DFT results

formula & symmetry & system & theory & remark & result \\
\hline
BaMnGe (barium manganese germanide) & P4/nmm & (100) biaxial strain, ε = -3% & PBEsol+SOC & - & magnetic moment 1.1 Bohr magnetons per atom \\
SbInO3 & Pna21 & - & HSE & doubtful: it includes the strain energy of another functional's geometry & heat of formation -1.3 eV per atom \\